DFT results

Crystal; Theory; Remark; Adsorption energy from the free atom (negative if bound) [eV]
single Ir adatom on 4H-SiC(0001), with one H on each top Si atom; PBEsol; "the same calculation in r2SCAN+rVV10 missed its lab check on metal adatoms; the adatom is metastable, as it's lower once it enters or rearranges the surface; it has partly or wholly broken a bond of the surface"; -5.223